{"compound": "vertical ZrSeS/HfSe2 heterostructure of monolayers", "method": "r2SCAN+rVV10 with HSE06 band edges", "electron barrier from the lower sheet into the upper [eV]": -0.113}
{"compound": "vertical SnS2/In2Se3-tet heterostructure of monolayers", "method": "r2SCAN+rVV10 with HSE06 band edges", "electron barrier from the lower sheet into the upper [eV]": -0.906}
{"compound": "ZrS2 on MoSSe", "method": "r2SCAN+rVV10 with HSE06 band edges", "electron barrier from the lower sheet into the upper [eV]": -1.31}
{"compound": "vertical PtO2/WSeS heterostructure of monolayers", "method": "r2SCAN+rVV10 with HSE06 band edges", "electron barrier from the lower sheet into the upper [eV]": -0.730}
{"compound": "vertical WSeS/phosphorene heterostructure of monolayers", "method": "r2SCAN+rVV10 with HSE06 band edges", "electron barrier from the lower sheet into the upper [eV]": -0.174}
{"compound": "vertical PtSeS/PdSe2 heterostructure of monolayers", "method": "r2SCAN+rVV10 with HSE06 band edges", "electron barrier from the lower sheet into the upper [eV]": -0.726}
{"compound": "vertical MoO3/SnS2 heterostructure of monolayers", "method": "r2SCAN+rVV10 with HSE06 band edges", "electron barrier from the lower sheet into the upper [eV]": -1.69}
{"compound": "HfS2 on MoTeSe", "method": "r2SCAN+rVV10 with HSE06 band edges", "electron barrier from the lower sheet into the upper [eV]": -0.644}
{"compound": "vertical MoO3/InSe heterostructure of monolayers", "method": "r2SCAN+rVV10 with HSE06 band edges", "remark": "unreliable, as it has next to no gap", "electron barrier from the lower sheet into the upper [eV]": -1.76}
{"compound": "vertical ZrS2/PtTeSe heterostructure of monolayers", "method": "r2SCAN+rVV10 with HSE06 band edges", "electron barrier from the lower sheet into the upper [eV]": -0.417}
{"compound": "vertical HfS2/ZrSe2 heterostructure of monolayers", "method": "r2SCAN+rVV10 with HSE06 band edges", "electron barrier from the lower sheet into the upper [eV]": 0.0590}
{"compound": "MoTe2 on MoSe2", "method": "r2SCAN+rVV10 with HSE06 band edges", "electron barrier from the lower sheet into the upper [eV]": 0.0453}
{"compound": "vertical PtSeS/MoxW1−xTe2 (x = 0.5) heterostructure of monolayers", "method": "r2SCAN+rVV10 with HSE06 band edges", "electron barrier from the lower sheet into the upper [eV]": -0.823}
{"compound": "WSSe on WTeSe", "method": "r2SCAN+rVV10 with HSE06 band edges", "electron barrier from the lower sheet into the upper [eV]": 0.567}
{"compound": "vertical PtTe2/WS2 heterostructure of monolayers", "method": "r2SCAN+rVV10 with HSE06 band edges", "electron barrier from the lower sheet into the upper [eV]": -0.140}